Simulation summary

At the r2SCAN+D3(BJ) level, C8H26B2N4 [P-1] shows a volume of 7.4 Å³/atom.

At the r2SCAN meta-GGA level, Zn2GaMg [Pmma] shows a volume of 16.4 Å³/atom.

According to DFT (PBEsol), Al3Co3NbTa [P4mm] (ε_biax = +2% in the (001) plane) has a volume of 13.8 Å³/atom.

At the DFT (PBEsol) level, Fe5Pt6Co [Cmmm] (external pressure of 5 GPa) shows a volume of 13.1 Å³/atom.

At the PET-OMat-S (machine-learned potential) level, Ni8IrCoNb2 [P-4m2] (-1.6% [100] uniaxial strain) shows a volume of 12.1 Å³/atom.

At the SevenNet-0 (machine-learned potential) level, ordered Sn0.25Si0.75 [P-4m2] shows a volume of 23.4 Å³/atom.

At the r2SCAN+rVV10 level, OsS2Br12 [C2/m] (external pressure of 1 GPa) shows a volume of 29.0 Å³/atom.

According to SCAN+rVV10, ZnCoBa2N [P4/mmm] has a volume of 23.3 Å³/atom.